Pt3Fe in I4/mmm was studied in HSEsol, where its calculated bandgap energy equals 0.0 eV. Ni2Fe7 in P-3m1 was studied in MEAM (force field), where its V/N equals 12 Å³ per atom. ZrSc4O in C2/c (+4.5% uniaxial strain along [100]) was studied in r2SCAN, where its V/N equals 20 Å³ per atom. Co3Pt2Pd2Ni in P-4m2 was studied in AM05 (remark: doubtful: it includes the strain energy of another functional's geometry), where its formation enthalpy equals 0.0 eV/atom. Ni4Nb in R-3m was studied in BEEF-vdW, where its formation enthalpy equals 0.1 eV/atom. Within SevenNet-0+D3(BJ) (machine-learned potential), ordered Mg0.2Hg0.8S in P6_3mc is found to have a V/N of 25 Å³ per atom. Bi2FeSrO6 in R3 (+1% uniaxial strain along [0001]) was studied in PBEsol, where its calculated bandgap energy equals 0.0 eV. Within r2SCAN+SOC, AlPtMn6 in Pm-3 is found to have a total magnetic moment per atom of 2.8 μ_B/atom. Within PBEsol+DMFT, Ta2TiSiC4 in P3m1 is found to have a calculated bandgap energy of 0.0 eV. Within SevenNet-l3i5 (machine-learned potential), HgPt6Fe in P4/mmm is found to have a formation enthalpy of -0.1 eV/atom. RhNb3 in Cmcm was studied in PET-OMat-S (machine-learned potential), where its formation enthalpy equals -0.2 eV/atom. Within PBEsol+DMFT, Ni6CrTa in Pmm2 is found to have a largest long-lived d-shell local moment in the paramagnetic state of 1.779 Bohr magnetons, a largest unscreened (instantaneous) d-shell local moment of 2.679 Bohr magnetons and a quasiparticle mass enhancement factor m*/m_b of 2.176. Within r2SCAN, MoTa2W5 in Pm is found to have a DOS within ~0.2 eV of E_F of 0.349 states/eV per atom. Pt8Al in I4/mmm (-1% uniaxial strain along [001]) was studied in r2SCAN, where its V/N equals 15 Å³ per atom. CsGeS3 in P-1 (on the lattice of CsSnS3) was studied in PBEsol, where its mean nearest-neighbour distance equals 2.484 angstrom and its mean bond length between the Ge site and its 5 nearest neighbours equals 2.392 angstrom. Within PET-MAD-S 1.6 (machine-learned potential), Ti5Al in P-62m is found to have a formation enthalpy of -0.2 eV/atom. Within GAM, ordered Cd0.25Hg0.75Te in Pmn2_1 (-1.5% biaxial strain in the (001) plane) is found to have an energy relative to the unstrained structure of 3.694 meV per atom and an average of the two in-plane principal stresses (tension taken as positive) of -0.875 GPa. Within PBEsol, PdLa in Pnma is found to have a V/N of 24 Å³ per atom. α-YSF in P4/nmm was studied in evGW0@r2SCAN, where its calculated bandgap energy equals 3.0 eV. Mo2Na2O7 in P-1 was studied in HSE06, where its calculated smallest direct gap equals 4.861 eV, its Hill-averaged shear modulus G_H equals 12.27 GPa, its Hill Young's modulus E_H equals 33.49 GPa, its ν_H equals 0.365, its isotropic aggregate V_P equals 3.973 km/s and its transverse sound velocity v_t of the polycrystalline aggregate equals 1.833 km/s. Within PET-OMAD-S (machine-learned potential), ordered Cr2FeAl0.5Ga0.5 in Pmmn (-3% biaxial strain in the (010) plane) is found to have an energy relative to the unstrained structure of 30.59 meV per atom and an average of the two in-plane principal stresses (tension taken as positive) of -15.51 GPa. ordered Hg0.75Zn0.25Se0.5Te0.5 in Pmm2 was studied in PET-OMAD-S (machine-learned potential), where its min. optical phonon freq. at Γ (imag. as negative) equals 15.65 cm⁻¹. InSb4Te7 in P-3m1 was studied in optPBE-vdW, where its calculated bandgap energy equals 0.0 eV. Within B3PW91, 4H-ZnS in P6_3mc (-3% uniaxial strain along [1-100]) is found to have a calculated smallest direct gap of 3.535 eV. As measured, unstrained ZnS (4H, P63mc) has a band gap of 3.85 eV. NaAl2S3I in Cm (on the lattice of AgAl2S3I) was studied in HSE06, where its conduction-band effective mass equals 0.38 m0. Within HSE06, Zn3V2O8 in R-3m (+2% biaxial strain in the (0001) plane, other dimensions held) is found to have a mean nearest-neighbour distance of 1.793 angstrom, a distance from zinc to the closest atom in its first coordination shell of 2.051 angstrom and a largest Zn–ligand distance in the first coordination shell of 2.207 angstrom. Within PET-OMat-S+D3(BJ) (machine-learned potential), Al2Mg2Se5 in P-3m1 (+3% shear strain between [1-100] and [0001]) is found to have an energy relative to the unstrained structure of 0.540 meV per atom and a shear stress of 0.172 GPa. Within PBEsol, AlIrTiBe in F-43m is found to have a C44 of 137.0 GPa, a ν_H of 0.326, an isotropic aggregate V_P of 5.774 km/s, a transverse sound velocity v_t of the polycrystalline aggregate of 2.935 km/s and a Θ_D (elastic) of 414.8 K. Within HSE06@PBE, AgSbF4 in Pmn2_1 is found to have a calculated smallest direct gap of 4.362 eV. Within LDA, ZrIrAs in P4/nmm is found to have a DOS within ~0.2 eV of E_F of 0.692 states/eV per atom. Li2NbVS4 in P-6m2 was studied in HSE06, where its calculated bandgap energy equals 0.6 eV. Within Stillinger-Weber (force field), ordered Hg0.25Cd0.75S0.75Te0.25 in P3m1 (remark: without LO-TO splitting) is found to have a highest optical phonon frequency at Γ of 363 cm⁻¹.